First-principles data

Q: What does r²SCAN+U give for monoclinic MoFe₂Li₂O₅ [P2₁]?
A: The formation energy per atom is -1.86 eV per atom.